Computed values

substitutional Br at the Si site 1.4 Å below the Si-terminated (011) surface of MnP-type RhSi, axes b < a < c by rev-vdW-DF2 (remark: this method missed its lab check on pure metals; metastable, as the impurity lies over 1 eV lower away from the site; reference state: a whole plane shifted sideways, so it may depend on the slab's size) -> segregation energy (from the like site 4.2 Å deep, negative if this site is favored) -0.23 eV
cubic germanium (Ge) (space group #227), K interstitial at the (111) intrinsic stacking fault, charge +1 by r2SCAN (VASP) (remark: not checked against measurements) -> segregation energy (on the lowest site in the fault, negative if bound) -1.280 eV
cubic elemental ruthenium (Ru) (space group #225), Li_Ru at the ISF on the (111) plane by RPBE on rescaled r2SCAN geometries (VASP) (remark: not checked against measurements) -> segregation energy (on the site nearest the fault plane, negative if bound) 0.176 eV, segregation energy (on the lowest site near the fault, negative if bound) -0.095 eV
H substituting for one Si atom at a depth of 3.0 Å in Co/Si-terminated CoSi(100), H sits at the side of the vacancy, whose formation is included by BEEF-vdW on rescaled rev-vdW-DF2 geometries (remark: the same calculation in rev-vdW-DF2 missed its lab check on pure metals) -> segregation energy (from the like site 4.4 Å deep, negative if this site is favored) 0.01 eV